Simulation summary

diniobium nitride (P-31m), Mn solute, chemical potentials bounded by the elemental phases or spontaneous vacancy formation, competing compounds not considered
functional: PBEsol on r2SCAN geometries
remark: the same calculation in r2SCAN missed its lab check
Q (V_Nb mechanism, equilibrium, Nb-rich, from the most stable site): 5.53 eV
activation energy for Nb-vacancy-mediated diffusion at equilibrium under N-rich conditions, referenced to the most stable site: 3.92 eV